Calculated properties

Re2PuSiC (Cmcm, #63); DFT-r2SCAN; Fermi-level density of states g(EF) in the presence of SOC 0.65 per eV per atom
MgCaBaSb2 (Cmc2_1, #36); r²SCAN+rVV10; elastic tensor component C44 18.3 GPa; elastic tensor component C55 26.8 GPa; elastic tensor component C66 38.4 GPa